Crystal; Case; Method; Remark; Result
m-HfO2 (-101) slab in vacuum (P21/c, 8 cation layers); adsorbate density 3 NH3/35 Å² on each face; r2SCAN+rVV10; "the same calculation in HSE06 missed its lab check; some molecules are loosely bound and turn easily; sensitive to the arrangement of H; the k-mesh can miss a band edge"; mean bulk-based ionization potential (IP) of the top and bottom surfaces 4.71 eV
a free-standing (100) film of 6 cation layers cut from polar orthorhombic (Pca21) HfO2; polar axis c, 1×2 cell, bare, doped with 1 Zr for Hf per 51 Å² cell, dopants in the outermost cation layer; r2SCAN+rVV10; "not checked against measurements; the k-mesh can miss a band edge"; "ionisation potential of the dopant-side surface 7.62 eV; energy from the valence band maximum to the vacuum level at the far face 7.67 eV; dopant-side electron affinity 3.42 eV; far-side electron affinity 3.47 eV; theoretical bandgap (counting any surface states) 4.20 eV"